DFT results

## Au(NO3)(OH)(H2O)2⁺ (aq), square planar, singlet, ligand bound by 1 O; ligand, in any protonation state: nitrate
ωB97M-V/SMD//B3LYP-D4 with no outer waters results
HOMO energy: -11.339 eV
LUMO energy (may be a diffuse state): -1.906 eV
continuum solvation energy: -396.9 kJ/mol
dipole moment (about the center of mass): 14.47 D

## aqueous [WO(C7H4O3)(OH)2(H2O)], distorted octahedral, singlet, ligand bound by 1 carboxyl O and 1 phenolic O; ligand, in any protonation state: salicylate
ωB97M-V/SMD//B3LYP-D4 with no outer waters results
HOMO energy: -8.890 eV
LUMO energy (may be a diffuse state): -0.205 eV
continuum solvation energy: -150.5 kJ/mol
dipole moment: 13.85 D

## [MoO2(C3H2O4)(C3H3O4)(OH)]2- in aqueous media, distorted octahedral, singlet, ligand bound by 3 carboxyl O, protonated at carboxyl O; ligand, in any protonation state: malonate
ωB97M-V/SMD//B3LYP-D4 with no outer waters results
HOMO energy: -9.942 eV
LUMO energy (may be a diffuse state): 0.123 eV
continuum solvation energy: -687.6 kJ/mol
dipole moment (about the center of mass): 4.65 D

## [Cu(HO2)(H2O)5]²⁺ complex in water, octahedral, triplet, ligand bound by 1 OH, protonated at coordinated O; ligand, in any protonation state: peroxide
ωB97M-V/SMD//B3LYP-D4 with no outer waters results
remark: a ligand is largely a radical, so the oxidation state is only formal
HOMO energy: -10.791 eV
LUMO energy (may be a diffuse state): -1.262 eV
continuum solvation energy: -959.0 kJ/mol
dipole moment (about the center of mass): 11.02 D

## aqueous-phase [B(C2H3O2)2(OH)(H2O)], tetrahedral, singlet, ligand bound by 2 carboxyl O; ligand, in any protonation state: acetate
ωB97M-V/SMD//B3LYP-D4 with no outer waters results
HOMO energy: -10.603 eV
LUMO energy (may be a diffuse state): 0.714 eV
continuum solvation energy: -67.4 kJ/mol
dipole moment: 3.83 D

## [VO(C2H5O7P2)(OH)(H2O)2]2- in aqueous media, distorted octahedral, doublet, ligand bound by 2 phosphoryl O, protonated at alcohol O and phosphoryl O; ligand, in any protonation state: 1-hydroxyethane-1,1-diphosphonate
ωB97M-V/SMD//B3LYP-D4 with no outer waters results
HOMO energy: -9.146 eV
LUMO energy (may be a diffuse state): 0.747 eV
continuum solvation energy: -818.7 kJ/mol
dipole moment (about the center of mass): 10.24 D

## aqueous-phase [Ce(H2PO4)3(H2O)6], tricapped trigonal prismatic, doublet, ligand bound by 3 phosphoryl O, protonated at phosphoryl O ×6; ligand, in any protonation state: phosphate
ωB97M-V/SMD//B3LYP-D4 with no outer waters results
HOMO energy: -8.850 eV
LUMO energy (may be a diffuse state): 0.345 eV
continuum solvation energy: -447.5 kJ/mol
dipole moment: 28.34 D

## [Sn(C3H4N2)2(H2O)2]²⁺ complex in water, distorted seesaw, singlet, ligand bound by 2 ring N, protonated at ring N ×2; ligand, in any protonation state: imidazole
ωB97M-V/SMD//B3LYP-D4 with no outer waters results
HOMO energy: -9.473 eV
LUMO energy (may be a diffuse state): 0.639 eV
continuum solvation energy: -768.5 kJ/mol
dipole moment (about the center of mass): 9.45 D

## Mg(C6H5O2)(H2O)4⁺ (aq), octahedral, singlet, ligand bound by 1 phenolic O and 1 phenolic OH, protonated at coordinated phenolic O; ligand, in any protonation state: catecholate
ωB97M-V/SMD//B3LYP-D4 with no outer waters results
HOMO energy: -7.721 eV
LUMO energy (may be a diffuse state): 0.458 eV
continuum solvation energy: -346.8 kJ/mol
dipole moment (about the center of mass): 16.66 D

## aqueous [Ce(C2O4)3(H2O)2]³⁻, distorted dodecahedral, doublet, ligand bound by 6 carboxyl O; ligand, in any protonation state: oxalate
ωB97M-V/SMD//B3LYP-D4 with no outer waters results
HOMO energy: -8.035 eV
LUMO energy (may be a diffuse state): 0.708 eV
continuum solvation energy: -1522.8 kJ/mol
dipole moment (about the center of mass): 20.16 D

## aqueous-phase [Ba(NO3)(OH)(H2O)7], roughly tricapped trigonal prismatic, singlet, ligand bound by 1 O; ligand, in any protonation state: nitrate
ωB97M-V/SMD//B3LYP-D4 with no outer waters results
HOMO energy: -10.233 eV
LUMO energy (may be a diffuse state): 0.357 eV
continuum solvation energy: -181.1 kJ/mol
dipole moment: 19.57 D

## aqueous-phase [Ce(C2H3O2)2(OH)(H2O)3], distorted dodecahedral, doublet, ligand bound by 4 carboxyl O; ligand, in any protonation state: acetate
ωB97M-V/SMD//B3LYP-D4 with no outer waters results
HOMO energy: -8.195 eV
LUMO energy (may be a diffuse state): 0.396 eV
continuum solvation energy: -198.0 kJ/mol
dipole moment: 8.81 D